formula & space group & case & theory & net magnetic moment μ [μB per atom] \\
\hline
T′-neodymium cuprate & #139 & - & HSE06 & 0.95 \\
ordered CrSiTe$_{2.5}$S$_{0.5}$ & - & two-dimensional crystal & WC & 0.60 \\